## monoclinic Fe3 Rh1 Sb8 in P2/m, neutral missing Fe atom (site 1 of 2), 24-atom cell
OFR2 results
remark: doubtful
D(E) averaged from about 0.4 eV below to about 0.4 eV above E_F: 0.549 states/eV per atom
spin polarization P close to the Fermi level: 0.88 %
total spin magnetic moment of the cell: 1.545 Bohr magnetons
maximum site-projected spin moment: 0.695 Bohr magnetons

## orthorhombic Mo2 V1 (010) surface in Cmcm, 19.5 Å film
vdW-DF2 results
surface formation energy: 2.45 J/m^2

## CuBiO3 in P21/c, (001) surface, 16.7 Å film
PBEsol+U results
remark: doubtful: it includes the strain energy of another functional's geometry
surface formation energy: 0.50 J/m^2

## rhombohedral Mg1 N2 V1 (112̄0) surface in R3̄m, 4.3 Å film
HSE06 results
remark: doubtful: this k-mesh is coarse for a metal
ionization potential: 4.79 eV